First-principles data

At the HSE06 on r²SCAN geometries level, an O atom (bonded to 3 In and 1 Zn; 3.69 Å from the defect) at interstitial H (charge -1; as H on metal; nearest metals Zn at 1.6 Å, In at 2.0 Å, Zn at 3.2 Å, Zn at 3.3 Å and In at 3.7 Å) in low-density amorphous InGaZnO₄ (5.53 g/cm³) (remark: such values missed their lab check; a learned potential made the glass; usually not the lowest form at this charge) shows a quadrupole coupling C_Q of ¹⁷O of -3.40 MHz.